Simulation summary

* indium-doped silicon (Fd-3m) with a substitutional dopant concentration of 2.3×10²⁰ cm⁻³ (0.463 at.%), regularly spaced neutral dopants, constrained to the pristine r2SCAN cell, no SO coupling: TASK on r²SCAN geometries (remark: not checked against measurements) band velocity relative to the undoped band's (corrected for the array's band folding, at the Fermi surface) 0.91, spectral weight kept by the unfolded band (at the Fermi surface) 75 %, share of the band on In (at the Fermi surface) 6.0 %, share of the band on the replaced atom before doping (at the Fermi surface) 0.5 %
* SiGe (F-43m) with P replacing 3.12% of the Si atoms (7.3×10²⁰ cm⁻³), ordered alloy phase, periodic dopants in the neutral charge state, undoped r2SCAN lattice vectors, spin-orbit effects omitted: HSE06 on r²SCAN geometries (remark: not checked against measurements) band velocity relative to the undoped band's (corrected for the array's band folding, at the Fermi surface) 0.95, spectral weight kept by the unfolded band (at the Fermi surface) 79 %, share of the band on P (at the Fermi surface) 6.8 %, share of the band on the replaced atom before doping (at the Fermi surface) 1.5 %
* Si-doped InGaZnO4 (R3m, 11.1% of Ga sites substituted, 1.4×10²¹ cm⁻³), crystalline, separate Ga and Zn layers, periodic dopants (q = 0), undoped r2SCAN cell, w/o SOC: LAK on r²SCAN geometries (remark: not checked against measurements) band velocity relative to the undoped band's (corrected for the array's band folding, at the Fermi surface) 0.99, spectral weight kept by the unfolded band (at the Fermi surface) 98 %, share of the band on Si (at the Fermi surface) 0.9 %, share of the band on the replaced atom before doping (at the Fermi surface) 1.9 %
* SiGe (F-43m) with 6.25% of the Ge atoms replaced by Sn (1.5×10²¹ cm⁻³), ordered alloy phase, periodic dopants in the neutral charge state, undoped r2SCAN lattice vectors, spin-orbit effects omitted: TASK on r²SCAN geometries (remark: not checked against measurements) band velocity relative to the undoped band's (corrected for the array's band folding, conduction band, at the level that one electron per dopant would reach) 1, spectral weight kept by the unfolded band (conduction band, at the level that one electron per dopant would reach) 98 %, share of the band on Sn (conduction band, at the level that one electron per dopant would reach) 3.5 %, share of the band on the replaced atom before doping (conduction band, at the level that one electron per dopant would reach) 3.2 %